With mBEEF, we obtain for Lu replacing Sc (Lu_Sc) in LaSc2O4 in I41/amd (1-in-8 replacement) a mean density of states in a window of roughly ±0.4 eV centred on EF of 0.418 states/eV per atom.
Calculations on neutral antisite S on the Sn sublattice (S_Sn) in PbSnS2 in R-3m (32 atoms per supercell, pure elements as reference) with r2SCAN yield an E_form of 1.74 eV.
With r2SCAN, we obtain for a neutral vacant Zn site (Va_Zn) (site 2 of 3) in Be3CdZn3S7 in R3m (42 atoms per supercell, pure elements as reference) an E_form of 4.34 eV.
Calculations on the (010) surface of InAlTe3 in P21/c (slab thickness = 12.2 Å) with HSE12+SOC yield an IP of 6.01 eV.